- FeSN in Pmn21: HSE03 calculated band gap 0.00 eV
- TiAl7O12 in P1: r²SCAN formation energy -3.23 eV/atom
- tetragonal Ir1 Nb5 Rh4 in P4/mmm, No. 123, (101) facet, thickness t = 5.6 Å: DFT-LDA work function 4.38 eV
- NbWSe4 in Cm: r2SCAN+D3(BJ) volume 21.1 Å³/atom
- Zr2PdGa in P4/mmm, (110) surface, 10.7 Å film: DFT-LDA density of states within about 0.2 eV of the Fermi level 0.895 states/eV per atom
- orthorhombic Ba4 Ni1 in Fdd2, No. 43: vdW-DF2 density of states within about 0.4 eV of the Fermi level 1.018 states/eV per atom
- tetragonal Au4 Sn1 Y1 in P4/mmm, No. 123, (110) facet, thickness t = 10.3 Å: HSEsol (remark: doubtful: it includes the strain energy of another functional's geometry) surface energy 0.78 J/m2
- Ta4Nb5 in I4/mmm: GGA-PBEsol formation energy 0.00 eV/atom
- tetragonal Nb1 Rh1 in P4/mmm, No. 123, W<sub>Nb</sub> defect, with 25% tungsten: PBEsol+DMFT largest lasting moment of a d shell in the paramagnet 0.098 μB, largest instantaneous moment of a d shell 1.723 μB
- hexagonal Cu2 Yb1 in P6<sub>3</sub>/mmc, No. 194: AM05 (remark: doubtful: the average over energy may be far from the value at the Fermi level itself, and can even change the other way) density of states within about 0.4 eV of the Fermi level 0.487 states/eV per atom
- NaCl-type BaO, Si<sub>O</sub> defect, with 6.25% silicon: r2SCAN+D3(BJ)-ATM net spin moment of the cell 2 μB, largest spin moment on one atom 1.068 μB
- monoclinic Cd2 Te3 Zn1 in C2, No. 5, (100) facet, thickness t = 20.2 Å: GAM electron affinity 3.96 eV
- Pt2B in P63/mmc, Sb substituting for Pt, 1 in 16: MACE-MPA-0 (machine-learned potential) substitution energy 1.06 eV
- D022 VAl<sub>3</sub>, Sc<sub>Al</sub> defect (site 1 of 2), 1-in-27 replacement: DFT-LDA (remark: doubtful: it includes the strain energy of another functional's geometry) substitution energy 0.41 eV
- orthorhombic Bi1 O4 Ru1 in Cmcm, No. 63: HSE largest spin moment on one atom 1.206 μB
- Zn4S3Te in R3m, (11-20) surface, 5.9 Å film: GGA-PBEsol calculated band gap 1.93 eV
- tetragonal Ag1 Cu2 Pt1 in P4/mmm, No. 123: PET-OMat-S (machine-learned potential) (remark: without LO-TO splitting) highest zone-center phonon frequency 214 cm-1
- monoclinic Bi1 La1 O2 Se1 in P2<sub>1</sub>/m, No. 11, (110) facet, thickness t = 10.3 Å: SevenNet-l3i5 (machine-learned potential) surface energy 0.45 J/m2
- trigonal ordered Sr<sub>0.5</sub>Ca<sub>0.5</sub>SO<sub>4</sub> in P-3m1, No. 164, F<sub>O</sub> defect (1-fold site), 1-in-24 replacement: GGA-PBEsol net spin moment of the cell 1 μB, largest spin moment on one atom 0.256 μB
- RuIr8 in I4/mmm, (110) surface, 5.7 Å film: SevenNet-0 (machine-learned potential) surface energy 3.00 J/m2
- rhombohedral ordered In<sub>0.25</sub>Ga<sub>0.75</sub>P<sub>0.75</sub>As<sub>0.25</sub> in R3m, No. 160, (11-20) facet, thickness t = 5.9 Å: r²SCAN surface energy 0.76 J/m2
- tetragonal Rh2 W1 in I4<sub>1</sub>/amd, No. 141: BEEF-vdW density of states within about 0.4 eV of the Fermi level 0.794 states/eV per atom
- tetragonal Al2 Ir3 Mo1 in P4/mmm, No. 123, (110) facet, thickness t = 10.2 Å: vdW-DF3-opt1 (remark: doubtful: it includes the strain energy of another functional's geometry) surface energy 2.74 J/m2
- tetragonal Fe1 Ni1 Pt2 in I-4m2, No. 119, (100) facet, thickness t = 5.6 Å: r2SCAN+rVV10 net magnetic moment 1.25 μB/atom